Relaxed structures from a DFT study of SiH3 adsorbed on Co/Si-terminated CoSi(100) precovered with 3.4 CH2CHCH2 per nm²

They can include metastable forms and reference structures, such as a clean host or a free molecule. Learned potentials proposed many of the starting structures, and made any amorphous part.

A slab (C12Co48H23Si49), relaxed in rev-vdW-DF2 with the first 48 atoms held:
132
Lattice="12.4992 0 0 -3.1248 9.3744 0 0 0 22.5" pbc="T T F"
Co 0 2.219 6
Co 6.25 2.219 6
Co 3.125 5.344 6
Co 9.374 5.344 6
Co 0 8.469 6
Co 6.25 8.469 6
Si 0.983 0 6.055
Si 7.232 0 6.055
Si 4.107 3.125 6.055
Si 10.357 3.125 6.055
Si 0.983 6.25 6.055
Si 7.232 6.25 6.055
Si 4.687 0.58 6.874
Si 10.937 0.58 6.874
Co 2.468 1.562 6.929
Co 8.718 1.562 6.929
Si 1.562 3.704 6.874
Si 7.812 3.704 6.874
Co -0.657 4.687 6.929
Co 5.593 4.687 6.929
Si -1.562 6.829 6.874
Si 4.687 6.829 6.874
Co 2.468 7.812 6.929
Co 8.718 7.812 6.929
Co 4.687 2.468 8.21
Co 10.937 2.468 8.21
Co 1.562 5.593 8.21
Co 7.812 5.593 8.21
Co -1.562 8.718 8.21
Co 4.687 8.718 8.21
Si 0.58 1.562 8.264
Si 6.829 1.562 8.264
Si 3.704 4.687 8.264
Si 9.954 4.687 8.264
Si 0.58 7.812 8.264
Si 6.829 7.812 8.264
Co 5.344 0 9.139
Co 11.594 0 9.139
Si 3.125 0.983 9.084
Si 9.374 0.983 9.084
Co 2.219 3.125 9.139
Co 8.469 3.125 9.139
Si 0 4.107 9.084
Si 6.25 4.107 9.084
Co -0.906 6.25 9.139
Co 5.344 6.25 9.139
Si 3.125 7.232 9.084
Si 9.374 7.232 9.084
Co 0.029 2.232 10.411
Co 6.268 2.237 10.419
Co 3.141 5.338 10.41
Co 9.388 5.357 10.42
Co 0.007 8.479 10.42
Co 6.256 8.476 10.439
Si 7.234 0.007 10.491
Si 4.112 3.126 10.501
Si 10.36 3.14 10.472
Si 0.965 6.228 10.474
Si 7.239 6.242 10.507
Si -2.142 9.371 10.504
Co 2.477 7.781 11.237
Si 4.698 0.55 11.296
Si 10.97 0.571 11.298
Co 8.711 1.554 11.326
Si 1.595 3.646 11.313
Si 7.814 3.675 11.341
Si -1.552 6.803 11.325
Si 4.708 6.849 11.275
Co 2.487 1.52 11.387
Co -0.661 4.658 11.381
Co 5.577 4.694 11.372
Co 8.725 7.789 11.396
Co 11.002 2.482 12.532
Co 4.738 2.422 12.579
Co 1.545 5.516 12.55
Co 7.819 5.525 12.604
Co -1.556 8.695 12.591
Co 4.757 8.739 12.704
Si 6.844 1.592 12.829
Si 0.565 7.8 12.823
Si 6.901 7.75 12.818
Si 0.613 1.531 12.862
Si 3.739 4.619 12.851
Si 9.961 4.656 12.85
Si 3.047 7.031 13.248
Co 2.302 9.225 13.345
Si 9.496 0.954 13.405
Co 2.321 3.016 13.489
Co -0.86 6.166 13.478
Co 5.273 6.28 13.493
Co 8.434 9.355 13.515
Si 3.299 0.823 13.617
Co 8.528 2.991 13.572
Si 0.135 3.947 13.61
Si 9.491 7.11 13.629
Si 6.256 4.109 13.666
Si 4.646 7.978 14.901
H 5.322 6.403 15.087
C 2.897 3.606 15.411
C -1.066 5.399 15.438
C -0.334 6.594 15.443
C 8.205 8.548 15.444
C 12.081 0.353 15.485
C 3.13 1.065 15.538
C 8.604 2.238 15.527
C 2.331 2.328 15.508
C 7.986 3.507 15.488
H 3.976 3.721 15.518
C 6.49 3.674 15.533
C -0.418 4.053 15.453
C 8.86 7.205 15.458
H 0.659 0.272 15.623
H 0.752 6.565 15.572
H 7.97 1.373 15.74
H 11.36 3.261 15.686
H 2.319 4.486 15.701
H 10.385 5.429 15.734
H 8.137 6.404 15.661
H 3.369 7.808 15.711
H 1.287 2.243 15.807
H 5.992 2.722 15.777
H 8.578 4.38 15.77
H -0.809 7.518 15.777
H 7.162 8.596 15.753
H 11.627 1.273 15.851
H 9.62 2.158 15.925
H 5.475 8.701 15.918
H 4.139 1.201 15.959
H 2.635 0.238 16.064
H 0.413 4.004 16.172
H 6.159 4.46 16.227
H 9.665 7.165 16.207

A slab (C12Co48H23Si49), relaxed in rev-vdW-DF2 with the first 48 atoms held:
132
Lattice="12.4992 0 0 -3.1248 9.3744 0 0 0 22.5" pbc="T T F"
Co 0 2.219 6
Co 6.25 2.219 6
Co 3.125 5.344 6
Co 9.374 5.344 6
Co 0 8.469 6
Co 6.25 8.469 6
Si 0.983 0 6.055
Si 7.232 0 6.055
Si 4.107 3.125 6.055
Si 10.357 3.125 6.055
Si 0.983 6.25 6.055
Si 7.232 6.25 6.055
Si 4.687 0.58 6.874
Si 10.937 0.58 6.874
Co 2.468 1.562 6.929
Co 8.718 1.562 6.929
Si 1.562 3.704 6.874
Si 7.812 3.704 6.874
Co -0.657 4.687 6.929
Co 5.593 4.687 6.929
Si -1.562 6.829 6.874
Si 4.687 6.829 6.874
Co 2.468 7.812 6.929
Co 8.718 7.812 6.929
Co 4.687 2.468 8.21
Co 10.937 2.468 8.21
Co 1.562 5.593 8.21
Co 7.812 5.593 8.21
Co -1.562 8.718 8.21
Co 4.687 8.718 8.21
Si 0.58 1.562 8.264
Si 6.829 1.562 8.264
Si 3.704 4.687 8.264
Si 9.954 4.687 8.264
Si 0.58 7.812 8.264
Si 6.829 7.812 8.264
Co 5.344 0 9.139
Co 11.594 0 9.139
Si 3.125 0.983 9.084
Si 9.374 0.983 9.084
Co 2.219 3.125 9.139
Co 8.469 3.125 9.139
Si 0 4.107 9.084
Si 6.25 4.107 9.084
Co -0.906 6.25 9.139
Co 5.344 6.25 9.139
Si 3.125 7.232 9.084
Si 9.374 7.232 9.084
Co 0.028 2.216 10.407
Co 6.257 2.232 10.431
Co 9.381 5.348 10.411
Co 3.148 5.353 10.411
Co 0.022 8.496 10.417
Co 6.258 8.482 10.43
Si 0.987 0.006 10.504
Si 7.227 0.019 10.494
Si 4.11 3.118 10.519
Si 10.356 3.122 10.467
Si 0.976 6.25 10.467
Si 7.237 6.24 10.497
Si 10.981 0.557 11.307
Co 8.715 1.548 11.338
Si 1.578 3.656 11.319
Co -0.65 4.634 11.296
Si -1.562 6.817 11.263
Si 4.708 6.838 11.271
Co 2.461 7.829 11.309
Si 4.703 0.558 11.369
Co 2.477 1.549 11.381
Si 7.808 3.655 11.363
Co 5.575 4.679 11.372
Co 8.736 7.785 11.383
Co 11.006 2.472 12.538
Co 1.554 5.536 12.525
Co 4.718 2.411 12.637
Co 7.814 5.529 12.577
Co -1.535 8.699 12.583
Co 4.743 8.7 12.654
Si 9.954 4.653 12.826
Si 0.598 7.836 12.849
Si 6.906 7.754 12.795
Si 0.605 1.545 12.892
Si 6.846 1.554 12.904
Si 3.745 4.616 12.871
Co -0.861 6.189 13.26
Si 3.067 7.01 13.298
Si 9.503 0.902 13.403
Co 2.265 3.057 13.524
Co 5.322 6.262 13.458
Co 8.453 9.315 13.537
Co 8.592 2.934 13.555
Si 0.034 4.06 13.552
Si 9.53 7.062 13.59
Co 2.342 9.172 13.628
Si 3.112 0.923 13.656
Si 6.273 4.114 13.667
Si 4.689 7.879 14.912
H 5.532 6.379 15.026
C 2.728 3.752 15.44
C 3.106 0.217 15.459
C 11.956 0.33 15.543
C 7.794 2.917 15.512
C 1.441 3.203 15.501
C 9.113 3.394 15.5
C 6.603 3.828 15.545
C 0.178 4.017 15.475
H 2.857 4.836 15.509
C 9.144 7.167 15.478
C 8.313 8.407 15.469
H -0.811 8.836 15.529
C 1.351 8.983 15.505
C 5.574 0.474 15.586
H 5.369 1.544 15.622
H 9.319 4.455 15.647
H 0.521 0.455 15.739
H 7.255 8.267 15.687
H 5.53 8.84 15.718
H 7.64 1.876 15.795
H 1.334 2.178 15.849
H 9.918 2.725 15.806
H 3.574 3.165 15.802
H 1.459 7.947 15.844
H 11.319 1.146 15.888
H 0.316 5.032 15.881
H 8.585 6.301 15.854
H 3.674 7.465 15.948
H -0.658 3.528 15.988
H 6.853 4.81 15.975
H -2.417 7.272 16.048
H 6.473 0.172 16.124
H 5.75 3.423 16.109
H 2.971 0.963 16.26

A slab (C12Co48H23Si49), relaxed in rev-vdW-DF2 with the first 48 atoms held:
132
Lattice="12.4992 0 0 -3.1248 9.3744 0 0 0 22.5" pbc="T T F"
Co 0 2.219 6
Co 6.25 2.219 6
Co 3.125 5.344 6
Co 9.374 5.344 6
Co 0 8.469 6
Co 6.25 8.469 6
Si 0.983 0 6.055
Si 7.232 0 6.055
Si 4.107 3.125 6.055
Si 10.357 3.125 6.055
Si 0.983 6.25 6.055
Si 7.232 6.25 6.055
Si 4.687 0.58 6.874
Si 10.937 0.58 6.874
Co 2.468 1.562 6.929
Co 8.718 1.562 6.929
Si 1.562 3.704 6.874
Si 7.812 3.704 6.874
Co -0.657 4.687 6.929
Co 5.593 4.687 6.929
Si -1.562 6.829 6.874
Si 4.687 6.829 6.874
Co 2.468 7.812 6.929
Co 8.718 7.812 6.929
Co 4.687 2.468 8.21
Co 10.937 2.468 8.21
Co 1.562 5.593 8.21
Co 7.812 5.593 8.21
Co -1.562 8.718 8.21
Co 4.687 8.718 8.21
Si 0.58 1.562 8.264
Si 6.829 1.562 8.264
Si 3.704 4.687 8.264
Si 9.954 4.687 8.264
Si 0.58 7.812 8.264
Si 6.829 7.812 8.264
Co 5.344 0 9.139
Co 11.594 0 9.139
Si 3.125 0.983 9.084
Si 9.374 0.983 9.084
Co 2.219 3.125 9.139
Co 8.469 3.125 9.139
Si 0 4.107 9.084
Si 6.25 4.107 9.084
Co -0.906 6.25 9.139
Co 5.344 6.25 9.139
Si 3.125 7.232 9.084
Si 9.374 7.232 9.084
Co 0.015 2.232 10.424
Co 6.272 2.233 10.412
Co 3.141 5.343 10.401
Co 9.396 5.361 10.418
Co 0.011 8.48 10.407
Co 6.28 8.496 10.418
Si 0.977 0.003 10.495
Si 7.241 0.004 10.487
Si 4.103 3.122 10.49
Si 10.357 3.118 10.511
Si 0.981 6.234 10.478
Si 7.239 6.27 10.477
Si 4.699 0.567 11.264
Si 10.959 0.562 11.333
Si 1.594 3.665 11.328
Si 7.835 3.701 11.303
Co 5.575 4.695 11.316
Si -1.544 6.798 11.309
Si 4.701 6.797 11.328
Co 2.483 7.755 11.292
Co 2.476 1.525 11.382
Co 8.721 1.547 11.4
Co -0.645 4.655 11.378
Co 8.717 7.79 11.391
Co 1.605 5.57 12.549
Co 4.721 8.669 12.544
Co 10.955 2.446 12.61
Co 4.723 2.458 12.576
Co 7.851 5.607 12.551
Co -1.54 8.678 12.554
Si 6.86 1.556 12.83
Si 0.604 7.806 12.779
Si 0.607 1.513 12.867
Si 3.712 4.677 12.857
Si 9.973 4.668 12.859
Si 6.834 7.78 12.865
Co 2.276 9.314 13.27
Si 6.309 4.048 13.391
Co 2.289 3.012 13.499
Co 8.413 3.11 13.51
Si 0.113 3.947 13.549
Co -0.814 6.176 13.456
Si 3.162 7.183 13.54
Co 8.507 9.292 13.494
Si 3.279 0.81 13.573
Si 9.476 0.863 13.621
Co 5.391 6.105 13.575
Si 9.533 7.1 13.615
H -0.687 6.698 14.942
C 12.115 0.382 15.449
C 8.797 0.972 15.439
C 7.99 2.231 15.382
C 3.017 0.879 15.485
H 6.91 2.142 15.55
C 2.256 2.167 15.512
C 2.916 3.39 15.456
H 4.006 3.371 15.517
C 8.595 3.489 15.525
Si -0.43 5.129 15.478
C 4.402 6.178 15.519
C 5.706 6.66 15.544
C 3.193 7.06 15.461
C 9.077 7.24 15.482
C 8.326 8.53 15.471
H 0.69 0.354 15.581
H 5.834 7.731 15.645
H 8.171 0.105 15.686
H 11.616 1.299 15.769
H 1.212 2.17 15.822
H 9.651 3.534 15.79
H 2.411 4.283 15.819
H 8.001 4.348 15.84
H 4.241 5.147 15.804
H 8.492 6.389 15.847
H 7.29 8.518 15.784
H 2.483 0.005 15.883
H 2.291 6.599 15.88
H 3.355 8.042 15.931
H 3.993 0.959 15.99
H 6.503 6.038 15.951
H 10.007 7.305 16.068
H 9.609 1.053 16.18
H -1.555 4.879 16.426
H 0.75 5.415 16.353

A slab (C12Co48H23Si49), relaxed in rev-vdW-DF2 with the first 48 atoms held:
132
Lattice="12.4992 0 0 -3.1248 9.3744 0 0 0 22.5" pbc="T T F"
Co 0 2.219 6
Co 6.25 2.219 6
Co 3.125 5.344 6
Co 9.374 5.344 6
Co 0 8.469 6
Co 6.25 8.469 6
Si 0.983 0 6.055
Si 7.232 0 6.055
Si 4.107 3.125 6.055
Si 10.357 3.125 6.055
Si 0.983 6.25 6.055
Si 7.232 6.25 6.055
Si 4.687 0.58 6.874
Si 10.937 0.58 6.874
Co 2.468 1.562 6.929
Co 8.718 1.562 6.929
Si 1.562 3.704 6.874
Si 7.812 3.704 6.874
Co -0.657 4.687 6.929
Co 5.593 4.687 6.929
Si -1.562 6.829 6.874
Si 4.687 6.829 6.874
Co 2.468 7.812 6.929
Co 8.718 7.812 6.929
Co 4.687 2.468 8.21
Co 10.937 2.468 8.21
Co 1.562 5.593 8.21
Co 7.812 5.593 8.21
Co -1.562 8.718 8.21
Co 4.687 8.718 8.21
Si 0.58 1.562 8.264
Si 6.829 1.562 8.264
Si 3.704 4.687 8.264
Si 9.954 4.687 8.264
Si 0.58 7.812 8.264
Si 6.829 7.812 8.264
Co 5.344 0 9.139
Co 11.594 0 9.139
Si 3.125 0.983 9.084
Si 9.374 0.983 9.084
Co 2.219 3.125 9.139
Co 8.469 3.125 9.139
Si 0 4.107 9.084
Si 6.25 4.107 9.084
Co -0.906 6.25 9.139
Co 5.344 6.25 9.139
Si 3.125 7.232 9.084
Si 9.374 7.232 9.084
Co 0.009 2.247 10.424
Co 6.276 2.214 10.403
Co 3.103 5.338 10.423
Co 9.408 5.343 10.431
Co 0.014 8.475 10.423
Co 6.264 8.489 10.411
Si 0.985 0.021 10.481
Si 7.23 0.02 10.479
Si 4.116 3.086 10.465
Si 10.36 3.127 10.519
Si 0.962 6.235 10.536
Si 7.245 6.242 10.47
Si 4.688 6.836 11.247
Si 4.691 0.522 11.339
Si 10.946 0.545 11.34
Si 1.564 3.704 11.308
Si 7.835 3.675 11.334
Co 5.633 4.642 11.275
Si -1.536 6.82 11.314
Co 2.457 7.784 11.339
Co 8.716 7.809 11.3
Co 2.456 1.56 11.36
Co 8.71 1.553 11.366
Co -0.634 4.668 11.458
Co 4.712 2.391 12.55
Co 10.94 2.382 12.603
Si 3.792 4.605 12.623
Co 7.823 5.588 12.571
Co -1.518 8.746 12.561
Co 4.742 8.747 12.556
Si 6.83 1.536 12.835
Co 1.602 5.556 12.773
Si 6.847 7.814 12.801
Si 0.599 1.518 12.889
Si 9.938 4.622 12.865
Si 0.571 7.805 12.865
Co 5.323 6.221 13.285
Si 3.249 7.176 13.416
Si 9.433 7.154 13.385
Co 8.456 3.027 13.548
Co 2.293 3.096 13.454
Si 6.257 4.075 13.521
Co -0.997 6.225 13.537
Si 0.057 3.913 13.614
Co 2.283 9.227 13.564
Co 8.521 9.213 13.572
Si 3.158 0.945 13.661
Si 9.403 0.911 13.677
Si 2.499 4.846 14.867
H 2.344 3.134 15.034
C 6.147 3.77 15.415
C -0.55 3.987 15.432
H 3.883 5.115 15.392
C 9.561 0.331 15.52
C 11.062 0.252 15.499
C 4.875 0.43 15.482
C 3.377 0.544 15.534
C 7.378 2.919 15.467
C -1.25 5.312 15.45
C -0.635 6.565 15.543
C 8.653 8.406 15.51
H 11.243 3.162 15.564
C 8.625 3.533 15.555
C 2.494 8.609 15.559
H 5.983 8.707 15.618
H 5.405 1.358 15.681
H 7.28 1.856 15.697
H 5.215 3.267 15.694
H 8.604 4.614 15.699
H 10.193 5.301 15.704
H 0.433 6.652 15.714
H 8.099 7.483 15.72
H 11.604 1.153 15.803
H -0.229 8.973 15.797
H -1.231 7.391 15.928
H 1.995 7.686 15.864
H 9.677 8.428 15.889
H 3.544 8.669 15.86
H 9.471 3.006 15.989
H 6.254 4.692 16.005
H 1.686 5.232 16.06
H 3.03 1.342 16.206
H 0.242 3.884 16.187
H 9.168 0.995 16.304

A slab (C12Co48H20Si48), relaxed in rev-vdW-DF2 with the first 48 atoms held:
128
Lattice="12.4992 0 0 -3.1248 9.3744 0 0 0 22.5" pbc="T T F"
Co 0 2.219 6
Co 6.25 2.219 6
Co 3.125 5.344 6
Co 9.374 5.344 6
Co 0 8.469 6
Co 6.25 8.469 6
Si 0.983 0 6.055
Si 7.232 0 6.055
Si 4.107 3.125 6.055
Si 10.357 3.125 6.055
Si 0.983 6.25 6.055
Si 7.232 6.25 6.055
Si 4.687 0.58 6.874
Si 10.937 0.58 6.874
Co 2.468 1.562 6.929
Co 8.718 1.562 6.929
Si 1.562 3.704 6.874
Si 7.812 3.704 6.874
Co -0.657 4.687 6.929
Co 5.593 4.687 6.929
Si -1.562 6.829 6.874
Si 4.687 6.829 6.874
Co 2.468 7.812 6.929
Co 8.718 7.812 6.929
Co 4.687 2.468 8.21
Co 10.937 2.468 8.21
Co 1.562 5.593 8.21
Co 7.812 5.593 8.21
Co -1.562 8.718 8.21
Co 4.687 8.718 8.21
Si 0.58 1.562 8.264
Si 6.829 1.562 8.264
Si 3.704 4.687 8.264
Si 9.954 4.687 8.264
Si 0.58 7.812 8.264
Si 6.829 7.812 8.264
Co 5.344 0 9.139
Co 11.594 0 9.139
Si 3.125 0.983 9.084
Si 9.374 0.983 9.084
Co 2.219 3.125 9.139
Co 8.469 3.125 9.139
Si 0 4.107 9.084
Si 6.25 4.107 9.084
Co -0.906 6.25 9.139
Co 5.344 6.25 9.139
Si 3.125 7.232 9.084
Si 9.374 7.232 9.084
Co 0.032 2.24 10.416
Co 6.265 2.222 10.407
Co 3.134 5.338 10.412
Co 9.395 5.368 10.419
Co 0.004 8.482 10.42
Co 6.273 8.474 10.421
Si 4.103 3.113 10.493
Si 10.366 3.147 10.472
Si 0.972 6.238 10.492
Si 7.237 6.246 10.503
Si -2.145 9.373 10.509
Si 4.111 9.371 10.482
Si 4.697 0.542 11.292
Si 10.971 0.576 11.296
Co 8.713 1.566 11.298
Si 1.592 3.675 11.325
Si 7.818 3.675 11.327
Co 5.598 4.64 11.318
Si -1.549 6.812 11.334
Si 4.697 6.819 11.28
Co 2.485 7.762 11.29
Co 2.478 1.528 11.39
Co -0.653 4.665 11.389
Co 8.715 7.795 11.412
Co 10.995 2.486 12.537
Co 4.734 2.425 12.566
Co 7.833 5.529 12.577
Co 1.585 5.575 12.579
Co -1.556 8.704 12.598
Co 4.748 8.75 12.592
Si 6.843 1.577 12.812
Si 3.729 4.661 12.822
Si 9.959 4.659 12.844
Si 0.586 7.797 12.843
Si 6.866 7.779 12.843
Si 0.608 1.54 12.866
Co 5.329 6.215 13.344
Co 2.288 9.267 13.344
Si 9.464 0.947 13.373
Si 3.226 7.153 13.432
Co 2.313 3.039 13.481
Co -0.869 6.18 13.488
Co 8.415 9.367 13.525
Si 3.285 0.833 13.613
Co 8.511 2.991 13.568
Si 0.147 3.982 13.611
Si 6.284 4.074 13.61
Si 9.48 7.122 13.631
C 2.856 3.59 15.42
C -0.449 4.061 15.447
C -1.101 5.406 15.44
C 8.774 7.196 15.441
C 8.038 8.501 15.408
C 11.868 0.335 15.527
C 3.06 1.045 15.528
C 8.498 2.185 15.512
C 2.276 2.316 15.492
C 7.956 3.491 15.486
H 3.935 3.691 15.536
C 6.475 3.769 15.514
C -0.371 6.603 15.46
H 11.328 3.261 15.647
H 8.101 6.349 15.627
H 0.714 6.578 15.597
H 6.964 8.486 15.624
H 7.824 1.336 15.666
H 2.284 4.472 15.712
H 10.348 5.436 15.728
H 0.436 0.284 15.75
H 1.223 2.236 15.76
H 5.901 2.885 15.83
H 8.608 4.312 15.795
H -0.854 7.522 15.793
H 11.368 1.236 15.879
H 9.495 2.052 15.94
H 2.527 0.215 16.01
H 4.051 1.157 15.996
H 6.208 4.627 16.149
H 0.366 4.003 16.183
H 9.561 7.208 16.212
